First-principles data

crystal; system; theory; remark; result
AlN(0001) with a mixed 3:1 NH2:NH3 termination, one group on every top Al atom; reaction N-H* + MoOF4 → N-MoF4(OH)*, 1.00 nm² surface unit cell; rev-vdW-DF2//r2SCAN+rVV10; "not checked against measurements; other bonds change too; the polar slab has an unscreened field"; reaction energy to the adsorbed products relative to the separated reactants (annealed surface) -0.96 eV
the reaction H2* + O* → OH* + H* on Ru(10-11); -; r2SCAN+rVV10//rev-vdW-DF2; not checked against measurements; surface reaction energy ΔE, each adsorbate in its own cell -0.31 eV